Crystal, Case, Functional, Remark, -1/-2 transition energy above the valence-band top of single-layer WS2 [eV]
an S vacancy near the interface of amorphous HfO2 on monolayer WS2, 1.5 Å into the monolayer WS2 from interface 1, TASK, one site in one model; one charge is only metastable; the same calculation in HSE06 missed its lab check, 2.14